{"compound": "silicon", "system": "Zn-Zn pair (Zn(Si)–Zn(Si)), charge -1, spin 1/2, about C2h symmetry, nucleus: Si with 1 Zn at 2.33 Å and 3 Si at 2.33 to 2.36 Å, 4.02 Å from the atom with the most spin, mean of 2 alike", "method": "DD-PBE0 on HSE06 geometries", "remark": "probably depends on the cell's size; rough, as it's sensitive to the k-mesh; the isotropic part lacks core polarization", "isotropic ²⁹Si hyperfine coupling a [MHz]": 6.90, "axial ²⁹Si hyperfine coupling b (A∥ = a + 2b) [MHz]": -0.79}